## Bi<sub>2</sub>CN<sub>17</sub> (P1), near pair
r2SCAN+D3(BJ) results
total spin magnetic moment of the cell: 2 μ_B
highest spin magnetic moment among all atomic sites: 0.493 μ_B

## Ca<sub>2</sub>Pd<sub>9</sub>Sb<sub>4</sub> (P-3m1)
optB88-vdW results
density of states within about 0.4 eV of the Fermi energy: 0.493 states/eV per atom